Calculated properties

crystal  symmetry  system  method  remark  result
ordered Ir2Ge0.5Si0.5  P4mm  -  DFT-HSE06  -  volume 14.6 Å³/atom
BaMgOPo  P63mc  +3% biaxial strain in the (0001) plane, other dimensions held  DFT (LDA)  -  energy relative to the unstrained cell 17.39 meV/atom; mean in-plane stress, positive in tension 3.188 GPa
ZnMgSi2Sb3P  P1  -  DFT-PBEsol  -  mean electron mass 0.16 m_e
AlB2-type yttrium disilicide  -  +2.4% [0001]/[1-100] shear strain  DFT-r2SCAN  without LO-TO splitting  top optical phonon 405 cm-1
CdSn2As2  R-3m  -  BEEF-vdW  -  lowest optical phonon at the zone centre (negative if imaginary) 49.18 cm⁻¹
SnPdBaSi2  I4mm  -  DFT-HSE06  -  energy of formation -0.53 eV/atom
CdLiNaO2  P3m1  -  DFT-PBEsol  without LO-TO splitting  top optical phonon 490 cm-1
Al2GaInSb3As  Cm  -  DFT-HSE06  -  theoretical band gap 1.08 eV
InZrMg2  C2/m  -  DFT-PBEsol  -  density of states within about 0.4 eV of the Fermi level 0.475 states/eV per atom; highest zone-centre vibration of the computed cell 289.0 cm⁻¹
Ca5SrS6  C2/m  -  DFT-r2SCAN  -  density 2.786 g/cm³; mean distance to the nearest neighbour 2.837 Å; lattice constant a 7.052 Å; lattice constant b 12.21 Å; lattice constant c 7.050 Å; β of the conventional cell 109.5 °
RbKPtF6  P312  -  DFT-r2SCAN  -  energy of formation -2.33 eV/atom
ScIn2YN4  C2/m  -  PET-OMat-S (machine-learned potential)  -  volume 13.1 Å³/atom
ZnPt2Ru  P4/mmm  -  PET-MAD-S 1.6 (machine-learned potential)  -  bulk modulus 212 GPa
RbCs3C4N4  Fmm2  -  DFT-PBEsol  -  mean electron mass 1.03 m_e
SnGa2Sr3Si  Imm2  +1.5% [001]/[100] shear strain  DFT-r2SCAN  -  density of states within about 0.2 eV of the Fermi level 0.277 states/eV per atom; energy relative to the unstrained cell 0.634 meV/atom; shear stress 0.465 GPa
PtScF6  P-1  -  DFT-HSE06  -  theoretical band gap 0.00 eV
TaPt2SSe5  P3m1  -  HSE06+D3(BJ)  -  bulk modulus 59 GPa
ZnSiPSb  I2_12_12_1  -  DFT-r2SCAN  -  hole mass (harmonic mean over directions) 0.190 m_e; highest zone-centre vibration of the computed cell 423.9 cm⁻¹
InGa6P7  I-4m2  -  GFN1-xTB (tight binding)  without LO-TO splitting  top optical phonon 368 cm-1
Cd3STe2  Imm2  -3% biaxial strain in the (001) plane  DFT-HSE06  without LO-TO splitting  top optical phonon 264 cm-1
ordered Si0.5Sn0.5  P6_3mc  -  DD-RSH-CAM  -  theoretical band gap 0.88 eV
InAl3As3Bi  P3m1  -  PET-OMat-S (machine-learned potential)  -  bulk modulus 53 GPa
ordered SnS0.25Se0.75  Pmmm  -  PET-MAD-S 1.6 (machine-learned potential)  -  lowest optical phonon at the zone centre (negative if imaginary) -107.6 cm⁻¹
RbCsH2Se2  Pm  -  DFT-PBEsol  -  energy of formation -0.70 eV/atom